First-principles data

Within ωB97M-V//ωB97X-D3(BJ), the gas-phase reaction Rh(C2H4)⁺ → Rh + C2H4⁺ (remark: not checked against measurements; a ground state's spin is unsure; an atom's spin-orbit lowering may be too small) is found to have a dissociation energy (T = 0 K) of 5.04 eV.
Within ωB97M-V//ωB97X-D3(BJ), the gas-phase dissociation C4F10⁻ (much stretched) → n-C4F9 + F⁻ (parent molecule: decafluorobutane) (remark: not checked against measurements) is found to have a dissociation energy (T = 0 K) of 2.01 eV.
Within ωB97M-V//ωB97X-D3(BJ), the gas-phase dissociation InHMeCl⁻ → InHCl⁻ + CH3 (remark: not checked against measurements) is found to have a dissociation energy (T = 0 K) of 1.46 eV.
the gas-phase dissociation EtSH⁻ (in loosely held pieces) → CH2SH⁻ + CH3 (parent molecule: ethanethiol) was studied in ωB97M-V//ωB97X-D3(BJ) (remark: not checked against measurements; the ion is at best metastable), where its dissociation energy (T = 0 K) equals 2.32 eV.
the gas-phase dissociation Ni(C2Me2)(CO)3⁺ → Ni(C2Me2)(CO)2⁺ + CO (C2Me2: 2-butyne) was studied in ωB97M-V//ωB97X-D3(BJ) (remark: not checked against measurements; far from the other functionals; the double hybrid and the other functionals disagree), where its dissociation energy (T = 0 K) equals 0.66 eV.
the splitting of Cr(PF3)2⁺ in vacuum into neutral Cr(PF3) and the PF3 cation was studied in ωB97M-V//ωB97X-D3(BJ) (remark: not checked against measurements), where its dissociation energy (T = 0 K) equals 6.25 eV.
Within ωB97M-V//ωB97X-D3(BJ), the gas-phase dissociation CBr3I⁻ → CBr3⁻ + I (remark: not checked against measurements) is found to have a dissociation energy (T = 0 K) of 1.13 eV.
the gas-phase dissociation CrOF3⁺ → CrOF2⁺ + F was studied in ωB97M-V//ωB97X-D3(BJ) (remark: not checked against measurements; the double hybrid and the other functionals disagree; unsure, as CCSD(T) disagrees), where its dissociation energy (T = 0 K) equals 3.20 eV.